Computed values

MIM structure with a monoclinic HfO₂(010) dielectric and TiN(001) electrodes, mean line of the regular Ti atoms inside the electrode in a stack
functional: PBEsol on r2SCAN geometries
remark: one small model of the interface; the stack has a lower, rebuilt form
standard deviation over atoms of the initial-state Ti 2p shift: 0.02 eV